According to r²SCAN+D3(BJ), orthorhombic AtCl₃ (space group Cmc2₁) (remark: without LO-TO splitting) has a highest optical phonon frequency at Γ of 319 cm-1. At the r²SCAN+D3(BJ) level, trigonal Hf₂SnS₂Se₄ (space group P3m1) ((0001)-plane biaxial strain: -3%) (remark: without LO-TO splitting) shows a highest optical phonon frequency at Γ of 351 cm-1. According to r²SCAN+D3(BJ), monoclinic ZrTiSe₄Br₄ (space group C2) (remark: without LO-TO splitting) has a highest optical phonon frequency at Γ of 335 cm-1. At the PET-OMat-S (machine-learned potential) level, tetragonal Cd₄SSe₂Te (space group P-4m2) (remark: without LO-TO splitting) shows a highest optical phonon frequency at Γ of 234 cm-1. According to PET-OMat-S+D3(BJ) (machine-learned potential), rhombohedral In₃AlAs₄ (space group R3m) (+1.6% uniaxial strain parallel to [11-20]) (remark: without LO-TO splitting) has a highest optical phonon frequency at Γ of 351 cm-1. According to PET-OMat-S (machine-learned potential), tetragonal Pd₂Au (space group I4/mmm) (remark: without LO-TO splitting) has a highest optical phonon frequency at Γ of 182 cm-1. According to r²SCAN, tetragonal BeCd₃Te₄ (space group I-42m) (remark: without LO-TO splitting) has a highest optical phonon frequency at Γ of 411 cm-1. According to r²SCAN, In4NAs2Sb (space group R3m) (remark: without LO-TO splitting) has a highest optical phonon frequency at Γ of 509 cm-1. According to r²SCAN, cubic TiPd₇ (space group Fm-3m) ((001)-plane biaxial strain: -1.5%) (remark: without LO-TO splitting) has a highest optical phonon frequency at Γ of 240 cm-1. At the PET-OMat-S (machine-learned potential) level, tetragonal WPd₃ (space group I4/mmm) (remark: without LO-TO splitting) shows a highest optical phonon frequency at Γ of 211 cm-1. According to PET-OMAD-S+D3(BJ) (machine-learned potential), tetragonal PbHg₄Se₅ (space group I-4m2) (remark: without LO-TO splitting) has a highest optical phonon frequency at Γ of 175 cm-1. According to MACE-MPA-0 (machine-learned potential), cubic Zr₄BN₃ (space group Pm-3m) (remark: without LO-TO splitting) has a highest optical phonon frequency at Γ of 516 cm-1. At the r²SCAN level, NaRb2TlF6 (space group R-3) (remark: without LO-TO splitting) shows a highest optical phonon frequency at Γ of 486 cm-1. At the HISS+SOC level, tetragonal ScHfZr₂ (space group P4/mmm) (remark: without LO-TO splitting) shows a highest optical phonon frequency at Γ of 197 cm-1. At the PET-OMAD-S (machine-learned potential) level, fluorite-type PtAl₂ (-2.4% uniaxial strain parallel to [001]) (remark: without LO-TO splitting) shows a highest optical phonon frequency at Γ of 319 cm-1. According to r²SCAN, trigonal Cu₂In₃ (space group P-3m1) (remark: without LO-TO splitting) has a highest optical phonon frequency at Γ of 168 cm-1. According to GGA-PBEsol, tetragonal B₂PAs (space group P-4m2) (under 12 GPa pressure) (remark: without LO-TO splitting) has a highest optical phonon frequency at Γ of 812 cm-1. At the r²SCAN level, Ga3B2Sb5 (space group R3m) (remark: without LO-TO splitting) shows a highest optical phonon frequency at Γ of 567 cm-1. At the GGA-PBEsol level, MgHgS2 (space group P3m1) (+1.5% uniaxial strain along [1-100]) (remark: without LO-TO splitting) shows a highest optical phonon frequency at Γ of 349 cm-1. According to GGA-PBEsol, tetragonal Bi₂O₂Te (space group I4/mmm) (remark: without LO-TO splitting) has a highest optical phonon frequency at Γ of 394 cm-1. At the PET-OMat-S (machine-learned potential) level, tetragonal Cu₂AlGaS₄ (space group I-4) (remark: without LO-TO splitting) shows a highest optical phonon frequency at Γ of 419 cm-1. At the r²SCAN level, monoclinic PbSi₃C₃Sn (space group Pm) ((001)-plane biaxial strain: +1%) (remark: without LO-TO splitting) shows a highest optical phonon frequency at Γ of 858 cm-1. According to LDA, AlSCl (space group P3m1) (+0.5% uniaxial strain along [1-100]) (remark: without LO-TO splitting) has a highest optical phonon frequency at Γ of 578 cm-1. According to MACE-MPA-0 (machine-learned potential), ZrCu2 (space group Cmcm) (remark: without LO-TO splitting) has a highest optical phonon frequency at Γ of 177 cm-1. According to vdW-DF3-opt2, LiInSeS (space group I212121) (remark: without LO-TO splitting) has a highest optical phonon frequency at Γ of 370 cm-1. At the r²SCAN level, chalcopyrite AgAlSe₂ (uniaxial strain ∥ [100]: +2%, transverse dimensions constant) (remark: without LO-TO splitting) shows a highest optical phonon frequency at Γ of 354 cm-1. At the GGA-PBEsol level, trigonal SrCaAu₂P₂ (space group P-3m1) (remark: without LO-TO splitting) shows a highest optical phonon frequency at Γ of 246 cm-1. According to GGA-PBEsol, tetragonal CsNaOsO₄ (space group I-4) ((100)-plane biaxial strain: -1%) (remark: without LO-TO splitting) has a highest optical phonon frequency at Γ of 888 cm-1. At the SevenNet-l3i5 (machine-learned potential) level, orthorhombic ScVB₄ (space group Immm) (remark: without LO-TO splitting) shows a highest optical phonon frequency at Γ of 879 cm-1. According to HSE, quaternary Heusler MnCoNiSn (space group F-43m) (remark: without LO-TO splitting) has a highest optical phonon frequency at Γ of 231 cm-1. At the GGA-PBEsol level, Ba2AgCuTe2F2 (space group P-4m2) (remark: without LO-TO splitting) shows a highest optical phonon frequency at Γ of 241 cm-1. At the r²SCAN level, cubic Sc₄Sb₃Se (space group Pm-3m) (remark: without LO-TO splitting) shows a highest optical phonon frequency at Γ of 235 cm-1.